Simulation summary

rVV10 run on W4MoS10 (R3m), I substituting for S (site 5 of 10), 1 in 30 finished: substitution energy E_sub = 1.89 eV
DFT-PBEsol run on CoCu8 (I4/mmm) finished: cell volume per atom = 11.2 Å³ per atom
r2SCAN+rVV10 run on Ge2Ni2Sc (I4/mmm, tetragonal), (100) face, 5.8 Å film finished: work function φ = 4.44 eV
DFT (r2SCAN) run on TiO (P-62m), Lu substituting for Ti (3-fold site), 1 in 18 finished: electronic DOS in a window of about ±0.4 eV centered on the Fermi energy = 0.136 states/eV per atom